MACE-MPA-0 (machine-learned potential) gives the (010) surface of RuBiSb (space group P21/c) (film thickness 13.6 Å) a surface energy of 0.83 J/m2.